DFT results

Crystal  Case  Theory  Remark  Result
a-GaZnO (Ga:Zn = 1:1)  O atom (bonded to 2 Ga and 1 Zn; 2.28 Å from the defect) at an O vacancy (charge +2; the missing O was bonded to 1 Ga and 2 Zn; nearest metals Zn at 1.9 Å, Ga at 2.4 Å, Zn at 2.4 Å, Ga at 2.7 Å and Zn at 2.8 Å)  HSE06 on r2SCAN geometries  such values missed their lab check; a learned potential made the glass  ¹⁷O C_Q -5.36 MHz
a-GaZnO (Ga:Zn = 2:1)  O atom (bonded to 3 Ga; 2.73 Å from the defect) at an O vacancy holding one H (charge +1; as H on metal; the missing O was bonded to 3 Ga; nearest metals Ga at 1.8 Å, Ga at 1.9 Å, Ga at 2.8 Å, Ga at 3.5 Å and Ga at 3.7 Å)  r2SCAN  such values missed their lab check; a learned potential made the glass; includes a lasting rearrangement of the glass  ¹⁷O C_Q 6.48 MHz; η (EFG) 0.50
a-InZnO (In:Zn = 5:1)  O atom (bonded to 4 In; to 3 In without the defect; 2.53 Å from the defect) at an O vacancy with one H 4.1 Å away (charge +1; as H on metal; the missing O was bonded to 4 In; the metals nearest to the vacant site are In at 2.2 Å, In at 2.3 Å, In at 2.5 Å, In at 2.7 Å and Zn at 2.9 Å)  LAK on r2SCAN geometries  such values missed their lab check; a learned potential made the glass  ¹⁷O C_Q 2.80 MHz
amorphous oxide with a metal composition of In:Ga:Zn = 1:4:1  O atom (bonded to 1 In, 2 Ga and 1 Zn; 2.73 Å from the defect) at an O vacancy (charge 0; the missing O was bonded to 1 In, 1 Ga and 1 Zn; nearest metals In at 2.3 Å, Zn at 2.3 Å, Ga at 2.6 Å, Ga at 2.6 Å and Zn at 3.2 Å)  LAK on r2SCAN geometries  such values missed their lab check; a learned potential made the glass; it may ionize in a larger cell; includes a lasting rearrangement of the glass  ¹⁷O C_Q -1.78 MHz
a-InZnO (In:Zn = 1:1)  O atom (bonded to 1 In and 3 Zn; 3.87 Å from the defect) at interstitial H (charge +1; as a hydroxyl; nearest metals Zn at 2.3 Å, Zn at 2.3 Å, Zn at 2.6 Å, Zn at 2.9 Å and In at 3.0 Å)  HSE06 on r2SCAN geometries  such values missed their lab check; a learned potential made the glass  ¹⁷O C_Q -2.68 MHz
amorphous oxide with a metal composition of In:Ga:Zn = 2:1:3  O atom (bonded to 1 In and 3 Zn; 2.50 Å from the defect) at interstitial H (charge -1; as a hydroxyl; nearest metals Zn at 2.3 Å, In at 2.5 Å, Zn at 2.6 Å, In at 2.8 Å and In at 2.8 Å)  HSE06 on r2SCAN geometries  such values missed their lab check; a learned potential made the glass; it may ionize in a larger cell; metals trap two of the electrons, and in HSE06 such forms are almost never as stable as charge +1  ¹⁷O C_Q 2.63 MHz
a-InGaO (In:Ga = 1:5)  O atom (bonded to 1 In and 2 Ga; 3.37 Å from the defect) at interstitial H (charge -1; as H on metal; nearest metals Ga at 1.6 Å, In at 2.3 Å, Ga at 3.0 Å, In at 3.1 Å and Ga at 3.2 Å)  r2SCAN  such values missed their lab check; a learned potential made the glass; usually not the lowest form at this charge  ¹⁷O C_Q 5.10 MHz; η (EFG) 0.14
amorphous oxide with a metal composition of In:Ga:Zn = 5:1:6  O atom (bonded to 2 In, 1 Ga and 1 Zn; 2.37 Å from the defect) at interstitial H (charge +1; as a hydroxyl; nearest metals In at 2.6 Å, In at 2.7 Å, In at 2.7 Å, Zn at 2.9 Å and Ga at 2.9 Å)  HSE06 on r2SCAN geometries  such values missed their lab check; a learned potential made the glass; includes a lasting rearrangement of the glass  ¹⁷O C_Q 4.00 MHz
a-InGaO (In:Ga = 2:1)  O atom (bonded to 4 In; 3.46 Å from the defect) at an O vacancy with one H 4.1 Å away (charge -1; as H on metal; the missing O was bonded to 1 In and 2 Ga; the metals nearest to the vacant site are In at 1.6 Å, In at 1.6 Å, In at 2.9 Å, In at 3.2 Å and Ga at 3.5 Å)  r2SCAN  such values missed their lab check; a learned potential made the glass; metals trap two of the electrons, and in HSE06 such forms are almost never as stable as charge +1; the sign means little, as η is near 1  ¹⁷O C_Q -2.55 MHz; η (EFG) 0.90
amorphous oxide with a metal composition of In:Ga:Zn = 10:1:1  O atom (bonded to 4 In; 3.00 Å from the defect) at interstitial H (charge -1; as a hydroxyl; nearest metals In at 2.7 Å, In at 2.8 Å, Zn at 2.9 Å, In at 3.2 Å and In at 3.3 Å)  r2SCAN  such values missed their lab check; a learned potential made the glass; it may ionize in a larger cell; metals trap two of the electrons, and in HSE06 such forms are almost never as stable as charge +1  ¹⁷O C_Q 2.68 MHz; η (EFG) 0.60
amorphous oxide with a metal composition of In:Ga:Zn = 1:1:4  O atom (bonded to 1 In and 3 Zn; 3.05 Å from the defect) at an O vacancy holding two H (charge +2; as one H on metal and a hydroxyl; the missing O was bonded to 1 In, 1 Ga and 2 Zn; nearest metals Ga at 1.9 Å, Zn at 2.0 Å, In at 2.6 Å, Ga at 3.3 Å and Zn at 3.5 Å)  LAK on r2SCAN geometries  such values missed their lab check; a learned potential made the glass; the structure isn't a minimum in HSE06  ¹⁷O C_Q 2.78 MHz
amorphous In-Zn oxide (In:Zn = 1:2)  O atom (bonded to 1 In and 3 Zn; 3.12 Å from the defect) at an O vacancy holding two H (charge 0; as two H on metals; the missing O was bonded to 2 In and 1 Zn; nearest metals Zn at 1.8 Å, In at 1.9 Å, In at 2.4 Å, In at 3.1 Å and Zn at 3.6 Å)  r2SCAN  such values missed their lab check; a learned potential made the glass  ¹⁷O C_Q -2.15 MHz; η (EFG) 0.64